{"compound": "MgZn2N2", "space_group": "C2/c", "method": "PBE-1/2", "E_g^dir − E_g (PBE-1/2) [eV]": 0.07}